CoYP₂ [I-4m2, tetragonal]
functional: PET-OMat-S (machine-learned potential)
elastic stiffness c44: 91.77 GPa
Voigt-Reuss-Hill Poisson ratio ν_VRH: 0.247
polycrystalline longitudinal sound velocity: 6.531 km/s
transverse acoustic velocity v_T in polycrystalline form: 3.786 km/s
Debye temperature from elastic wave velocities: 491.3 K

SnAgPd₂ [P4/mmm, tetragonal]
functional: MACE-MPA-0 (machine-learned potential)
elastic stiffness c44: 37.22 GPa
Voigt-Reuss-Hill Poisson ratio ν_VRH: 0.410

GaIrCaSi [R3m, rhombohedral]
functional: PET-OMAD-S (machine-learned potential)
elastic stiffness c44: 29.88 GPa
Voigt-Reuss-Hill Poisson ratio ν_VRH: 0.358
polycrystalline longitudinal sound velocity: 4.152 km/s
transverse acoustic velocity v_T in polycrystalline form: 1.952 km/s
Debye temperature from elastic wave velocities: 243.3 K

CdHgSTe [R3m, rhombohedral]
functional: PET-OMAD-S (machine-learned potential)
elastic stiffness c44: 9.24 GPa
Voigt-Reuss-Hill Poisson ratio ν_VRH: 0.376
polycrystalline longitudinal sound velocity: 3.066 km/s
transverse acoustic velocity v_T in polycrystalline form: 1.367 km/s
Debye temperature from elastic wave velocities: 148.4 K

ZnInYLa [F-43m, cubic]
functional: DFT-HSE06
elastic stiffness c44: 47.72 GPa
Voigt-Reuss-Hill Poisson ratio ν_VRH: 0.253
polycrystalline longitudinal sound velocity: 3.984 km/s
transverse acoustic velocity v_T in polycrystalline form: 2.290 km/s
Debye temperature from elastic wave velocities: 251.8 K

InCuO₂ [C2/m, monoclinic]
functional: DFT-PBEsol
remark: doubtful: it relaxed to a cell whose proportions differ from the given one's by over 8%
elastic stiffness c44: 17.81 GPa
Voigt-Reuss-Hill Poisson ratio ν_VRH: 0.374
polycrystalline longitudinal sound velocity: 5.361 km/s
transverse acoustic velocity v_T in polycrystalline form: 2.403 km/s
Debye temperature from elastic wave velocities: 337.4 K

In₂AuSrGe [I4mm, tetragonal]
functional: SevenNet-l3i5 (machine-learned potential)
elastic stiffness c44: 6.09 GPa
Voigt-Reuss-Hill Poisson ratio ν_VRH: 0.423
polycrystalline longitudinal sound velocity: 2.842 km/s
transverse acoustic velocity v_T in polycrystalline form: 1.040 km/s
Debye temperature from elastic wave velocities: 119.5 K

Mg₂B [P-3m1, trigonal]
functional: PET-OMat-S (machine-learned potential)
elastic stiffness c44: 21.70 GPa
Voigt-Reuss-Hill Poisson ratio ν_VRH: 0.220
polycrystalline longitudinal sound velocity: 7.513 km/s
transverse acoustic velocity v_T in polycrystalline form: 4.501 km/s
Debye temperature from elastic wave velocities: 589.8 K

InZnAgPd [F-43m, cubic]
functional: DFT-HSE06
elastic stiffness c44: 50.03 GPa
Voigt-Reuss-Hill Poisson ratio ν_VRH: 0.395

Ag2SeI4 [I4/m]
functional: MACE-MPA-0 (machine-learned potential)
elastic stiffness c44: 5.18 GPa
Voigt-Reuss-Hill Poisson ratio ν_VRH: 0.139
polycrystalline longitudinal sound velocity: 1.583 km/s
transverse acoustic velocity v_T in polycrystalline form: 1.025 km/s
Debye temperature from elastic wave velocities: 98.67 K

In₃AlAs₂Bi₂ [P3m1, trigonal]
functional: PET-OMat-S (machine-learned potential)
elastic stiffness c44: 15.77 GPa
Voigt-Reuss-Hill Poisson ratio ν_VRH: 0.328
polycrystalline longitudinal sound velocity: 3.132 km/s
transverse acoustic velocity v_T in polycrystalline form: 1.584 km/s
Debye temperature from elastic wave velocities: 164.8 K

Cd₂Si [Fm-3m, cubic]
functional: DFT-HSE06
elastic stiffness c44: 25.74 GPa
Voigt-Reuss-Hill Poisson ratio ν_VRH: 0.321
polycrystalline longitudinal sound velocity: 3.812 km/s
transverse acoustic velocity v_T in polycrystalline form: 1.956 km/s
Debye temperature from elastic wave velocities: 231.8 K